Simulation summary

compound, case, functional, remark, "electron capture barrier Eb (classical, CCD, initial charge state q = +3) [eV]"
m-hafnium oxide, "Br atom occupying an O lattice site (Br_{O}), on the O site with 3 Hf neighbours at a mean 2.08 Å, net spin 0 μB at charge +3 and 1 μB at charge +2", hybrid DFT (HSE06), "it has rearranged away from the named sites; a lower electronic state was found; one charge is never the lowest (negative U); from an extrapolated curve; such barriers missed their lab check, and real ones can be far lower", 0.25